{"compound": "thermal ALD of RuAl on Al-terminated RuAl(100) from RuF5, then AlH(CH3)2", "system": "doses: 10 Pa for 2 s then 100 Pa for 10 s, with 5 s purges", "method": "a mean-field microkinetic model on optB88-vdW//rev-vdW-DF2 (worse than guessing on published processes)", "remark": "this model missed its lab check; saturation is unsure, as dense layers rebuild the surface; self-limited growth, off the film's composition, with solid C favoured; the outcome rests on a by-product's vapour pressure, which is very unsure; the cycles swing, perhaps falsely, and their mean is taken", "net Al growth per cycle (200 °C) [atoms/nm²]": 0.014, "net Ru growth per cycle (200 °C) [atoms/nm²]": 1.9}
{"compound": "thermal ALD of CoAl on Al/Co-terminated CoAl(110) from CoCp2, then AlH3(N(CH3)3)", "system": "doses: 10 Pa for 2 s then 100 Pa for 10 s, with 5 s purges", "method": "a mean-field microkinetic model on optB88-vdW//rev-vdW-DF2 (worse than guessing on published processes)", "remark": "this model missed its lab check; the model has no sink for the precursor's carbon, so any that stays limits growth; the cycles deposit an excess of the co-reactant's metal, off the film's composition, with solid C favoured; the co-reactant alone keeps depositing its own metal; the cycles swing, perhaps falsely, and their mean is taken", "net Al growth per cycle (400 °C) [atoms/nm²]": 1.1e+07, "net Co growth per cycle (400 °C) [atoms/nm²]": 0.51}
{"compound": "thermal ALD of NiAl on Al/Ni-terminated NiAl(110) from Ni(tmeda)Cl2, then Al(N(CH3)2)3, then H2", "system": "doses: 10 Pa for 2 s then 100 Pa for 10 s then 100 Pa for 10 s, with 5 s purges, tmeda: tetramethylethylenediamine", "method": "a mean-field microkinetic model on r²SCAN+rVV10//rev-vdW-DF2 (worse than guessing on published processes)", "remark": "this model missed its lab check; the model has no sink for the precursor's carbon, so any that stays limits growth; the precursor may be bound too weakly, as this method favours another spin; growth, off the film's composition; the amount may depend on the film's assumed reach; the co-reactant alone keeps depositing its own metal", "net Al growth per cycle (400 °C) [atoms/nm²]": 5.6, "net Ni growth per cycle (400 °C) [atoms/nm²]": 3.1}
{"compound": "thermal ALD of CuAl2 on Al-terminated θ-CuAl2(001) from [Cu(Me-amd)]2, then Al(CH3)2Cl, then H2", "system": "doses: 10 Pa for 2 s then 100 Pa for 10 s then 100 Pa for 10 s, with 5 s purges, Me-amd: N,N'-dimethylacetamidinate", "method": "a mean-field microkinetic model on r²SCAN+rVV10//rev-vdW-DF2 (worse than guessing on published processes)", "remark": "this model missed its lab check; growth from the precursor alone may be false; the precursor already loosens a ligand as it lands; the model has no sink for the precursor's carbon, so any that stays limits growth; saturation is unsure, as dense layers rebuild the surface; the cycles deposit an excess of the co-reactant's metal, off the film's composition, with solid AlN favoured; the co-reactant alone keeps depositing its own metal", "net Al growth per cycle (400 °C) [atoms/nm²]": 120, "net Cu growth per cycle (400 °C) [atoms/nm²]": 0.33}
{"compound": "thermal ALD of IrAl on Al/Ir-terminated IrAl(110) from IrCp(CO)2, then AlH3(N(CH3)3)", "system": "doses: 10 Pa for 2 s then 100 Pa for 10 s, with 5 s purges", "method": "a mean-field microkinetic model on rev-vdW-DF2 (worse than guessing on published processes)", "remark": "this model missed its lab check; the model has no sink for the precursor's carbon, so any that stays limits growth; by-products leave only because the model's crowding weakens their binding; the cycles deposit an excess of the co-reactant's metal, off the film's composition, with solid C favoured; the co-reactant alone keeps depositing its own metal", "net Al growth per cycle (300 °C) [atoms/nm²]": 160000, "net Ir growth per cycle (300 °C) [atoms/nm²]": 0.91}